Simulation summary

Ge(100)-(2×1), with one H on each dimer atom versus amorphous SiO2 with 4.1 OH per nm², initial uptake of SiHCl3 with no inhibitor, precursor at 10 Pa | transition-state theory on HSE06-D3(BJ)//r2SCAN+rVV10 (no better than guessing on published processes) (remark: r2SCAN+rVV10 missed its lab check on sticking probabilities; first steps on ideal surfaces, not a film's selectivity; one patch of a glass that a learned potential made; the limits are for a further step that takes 1 s or no time; the slab has a lower form; this approach missed its lab check on selectivity; uptake on SiO2 may be too low) | lower limit of log10 of the uptake rate on H-terminated Ge over that on SiO2 (400 °C): -6.2 | lower limit of log10 of the uptake rate on H-terminated Ge over that on SiO2 (500 °C): -5.2 | lower limit of log10 of the uptake rate on H-terminated Ge over that on SiO2 (600 °C): -4.3 | upper limit of log10 of the uptake rate on H-terminated Ge over that on SiO2 (400 °C): -4.0 | upper limit of log10 of the uptake rate on H-terminated Ge over that on SiO2 (500 °C): -3.2 | upper limit of log10 of the uptake rate on H-terminated Ge over that on SiO2 (600 °C): -2.6